We ran r2SCAN+D3(BJ)-ATM on C₆H₄Br₂O₂Se [Pc] (at 1.5 GPa) (remark: doubtful) and found that its direction-averaged hole mass mh (harmonic mean) is 3.902 m₀. When C₃₄H₄₄ [P1̄] (at 0.5 GPa) is calculated with BEEF-vdW (remark: doubtful), the direction-averaged hole mass mh (harmonic mean) is 7.478 m₀. We ran r²SCAN on In3BP4 [Amm2] and found that its direction-averaged hole mass mh (harmonic mean) is 0.137 m₀. When Cd5OTe4 [I-4m2] (at 1.5 GPa) is calculated with AK13, the direction-averaged hole mass mh (harmonic mean) is 1.052 m₀. When Cs2SnPbSe6 [P1] (+2% biaxial strain in the (001) plane) is calculated with GGA-PBEsol, the direction-averaged hole mass mh (harmonic mean) is 1.739 m₀, the elastic strain energy is 1.603 meV per atom and the average of the two in-plane principal stresses (tension taken as positive) is 0.376 GPa. When LiCN [Pnma] (applied [001]–[010] shear of +1.2%) is calculated with GGA-PBEsol (remark: doubtful), the direction-averaged hole mass mh (harmonic mean) is 6.200 m₀. When C₂H₆N₄Se₂ [P2₁/c] (+1% (001) biaxial strain) is calculated with rVV10, the direction-averaged hole mass mh (harmonic mean) is 1.257 m₀, the elastic strain energy is 0.205 meV per atom and the average of the two in-plane principal stresses (tension taken as positive) is 0.286 GPa. We ran GGA-PBEsol on CsTl2TaSe4 [I-42m] and found that its direction-averaged hole mass mh (harmonic mean) is 0.584 m₀, its polycrystalline shear modulus in the Voigt-Reuss-Hill approximation is 6.27 GPa, its E_VRH is 16.96 GPa, its C11 is 53.14 GPa and its C12 is 9.04 GPa.